Simulation summary

When SbAl4PAs4 (Imm2) (at a pressure of 6 GPa) is calculated with DFT-PBEsol, the near-Fermi-level density of states (DOS, window half-width ≈ 0.2 eV) is 0.307 states/eV per atom. We ran DFT-r2SCAN on Pd4NiCuSn2 (Pmmm) (+1.5% shear strain between [010] and [001]) and found that its near-Fermi-level density of states (DOS, window half-width ≈ 0.2 eV) is 0.391 states/eV per atom, its strain energy per atom is 0.746 meV per atom and its σ_shear is 1.053 GPa.